Computed values

the aqueous cleavage of the Si-Si bond of SiF3-SiF3 (a cluster model of silicon) by water, 3 further explicit waters, in pure water, associative path by ωB97M-V/SMD//B3LYP-D4 (remark: this method missed its lab check) → reactant-complex free energy at 25 °C, referenced to the free reactants -12.5 kJ mol⁻¹, Gibbs energy of the first transition state relative to the separated reactants (2 Si-O bonds form, 25 °C) -8.4 kJ/mol, free energy of intermediate 1 (adduct) at 25 °C with respect to the separated reactants -33.2 kJ mol⁻¹, G(TS2) − G(separated reactants) for Si–O bond breaking with H transfer at 25 °C -13.6 kJ mol⁻¹, G(INT2, adduct) − G(separated reactants) at 25 °C -27.7 kJ mol⁻¹, relative free energy of TS3 with respect to the isolated reactants (Si-Si bond scission, at 25 °C) 16.5 kJ mol⁻¹
HF$_{2}$⁻ attack, with NH$_{4}$⁺, on the Si-Si bond of Si(OH)$_{2}$-Si in water, at an edge site of a ten-atom Si cluster capped with H that models a Si(100) surface, 3 additional explicit water molecules, 1 M preassociated etchant, associative pathway by PBE0-D3(BJ)/SMD//B3LYP-D4 (remark: this method missed its lab check) → reactant-complex free energy at 25 °C, referenced to the free reactants 4.5 kJ mol⁻¹, G(TS1) − G(separated reactants) for Si–F formation at 25 °C 55.0 kJ mol⁻¹, free energy of intermediate 1 (adduct) at 25 °C with respect to the separated reactants 46.7 kJ mol⁻¹, Gibbs free energy of TS2 (Si–Si bond cleavage) relative to the separated reactants at 25 °C 42.0 kJ mol⁻¹, G$_{rel}$ of intermediate 2 after bond scission and attachment of a new group to the center (25 °C, reference: separated reactants) 27.8 kJ mol⁻¹, ΔG(TS3, 3 H transfers) vs. separated reactants at 25 °C 33.2 kJ mol⁻¹
aqueous cleavage of the Si-O bond of Si(OSi(OH)3)2(OH)-OSi(OH)3 (a cluster model of SiO2) by water (helped by H3PO4), 3 additional explicit water molecules, 1 M etchant, associative mechanism by ωB97M-V/C-PCM//B3LYP-D4 (remark: this method missed its lab check) → reactant-complex free energy at 25 °C, referenced to the free reactants 2.7 kJ mol⁻¹, G(TS1) − G(separated reactants) for Si–O formation at 25 °C 63.8 kJ mol⁻¹, free energy of intermediate 1 (adduct) at 25 °C with respect to the separated reactants 62.9 kJ mol⁻¹, G(INT2, adduct) − G(separated reactants) at 25 °C 69.7 kJ mol⁻¹, ΔG(TS3, Si–O cleavage) vs. separated reactants at 25 °C 83.1 kJ mol⁻¹, product-complex free energy at 25 °C, referenced to the free reactants 27.5 kJ mol⁻¹
the aqueous oxidation of the Ge-H bond of GeH2(GeH3)-H (a cluster model of germanium) by H2O2 with HF, 3 further explicit waters, etchant at 1 mol/L, its parts already together, one-step oxidation by PBE0-D3(BJ)/SMD//B3LYP-D4 (remark: this method missed its lab check) → reactant-complex free energy at 25 °C, referenced to the free reactants 19.1 kJ mol⁻¹, Gibbs energy barrier ΔG‡ from separated reactants, new Ge-O and H-O bonds, cleaved Ge-H and O-O bonds and H transfer, 25 °C 120.0 kJ mol⁻¹, product-complex free energy at 25 °C, referenced to the free reactants -343.2 kJ mol⁻¹